Computed values

r2SCAN gives In3Pd2Ba2 in C2/m a width of the energy range where the principal components of Re ε differ in sign of 0.00 eV and a mean interband ε″ (800–2500 nm) of 30. r2SCAN gives AlRh2Mg2 in P4/mbm a width of the energy range where the principal components of Re ε differ in sign of 0.19 eV and a mean interband ε″ (800–2500 nm) of 12. r2SCAN gives In3Ir2Ti2Hf in Amm2 a width of the energy range where the principal components of Re ε differ in sign of 0.00 eV and a mean interband ε″ (800–2500 nm) of 50. r2SCAN predicts that Ni4TmAs2 in P42/mnm has a width of the energy range where the principal components of Re ε differ in sign of 0.00 eV and a mean interband ε″ (800–2500 nm) of 41. r2SCAN predicts that SnPd5Ca2 in I4mm has a width of the energy range where the principal components of Re ε differ in sign of 0.00 eV and a mean interband ε″ (800–2500 nm) of 43. r2SCAN predicts that Sn3Au in I4/mmm has a width of the energy range where the principal components of Re ε differ in sign of 0.00 eV and a mean interband ε″ (800–2500 nm) of 50. r2SCAN+rVV10 gives In3Te in P63/mmc a width of the energy range where the principal components of Re ε differ in sign of 0.00 eV and a mean interband ε″ (800–2500 nm) of 45. r2SCAN gives CoTiY in P4/nmm a width of the energy range where the principal components of Re ε differ in sign of 0.00 eV and a mean interband ε″ (800–2500 nm) of 24.